BaSnN2C2S2Cl2 (space group Pm), +1.6% biaxial strain in the (001) plane / PBEsol (remark: doubtful) / orientationally averaged effective hole mass (harmonic average) 1.040 m0
Cs2TaNbO6 (space group Pmm2, no. 25) / PBE (remark: doubtful) / orientationally averaged effective hole mass (harmonic average) 1.662 m0
KBiCl4, free-standing 2D crystal / r2SCAN / orientationally averaged effective hole mass (harmonic average) 4.702 m0
BiSbAs2O10 (space group P-1), -2% biaxial strain in the (100) plane / WC (remark: doubtful) / orientationally averaged effective hole mass (harmonic average) 3.405 m0